rev-vdW-DF2 predicts that GaSbSe [Cm] has a calculated band-gap energy of 0.98 eV.